Calculated properties

Formula & Theory & Smallest cross-interface atomic separation [Å] & Interface dipole potential [eV] \\
\hline
hexagonal Zr (10-10) on top of B1 MgO (100), lattice match 2 & r²SCAN+rVV10 & 2.28 & 2.19 \\